Calculated properties

When the reaction Hacac → acac* + H* (by O-H scission; Hacac = acetylacetone (enol)) on clean Pt(111) surface (in-plane cell area 1.07 nm²) is calculated with r2SCAN+rVV10 (remark: this method missed its lab check on barriers; its electronic state is in doubt), the activation barrier (from the adsorbed state) is 0.74 eV and the transition-state energy (relative to the separated reactants) is -0.78 eV.